{"compound": "Ir3Co", "space_group": "P-6m2, hexagonal", "system": "nickel incorporated on the iridium sublattice (next to 12 Ir), site fraction 1/27", "method": "PBEsol", "substitution energy E_sub [eV]": -0.08}
{"compound": "HfZr2C3", "space_group": "I4/mmm, tetragonal", "system": "oxygen incorporated on the carbon sublattice (next to 4 Hf and 2 Zr), site fraction 1/15", "method": "SevenNet-0 (machine-learned potential)", "substitution energy E_sub [eV]": -4.26}
{"compound": "Hf6O", "space_group": "C2/m, monoclinic", "system": "nitrogen incorporated on the oxygen sublattice, site fraction 1/4", "method": "MACE-MPA-0 (machine-learned potential)", "substitution energy E_sub [eV]": 1.86}
{"compound": "V", "space_group": "Im-3m", "system": "As substituting for V, 1 in 32", "method": "r²SCAN", "substitution energy E_sub [eV]": -1.59}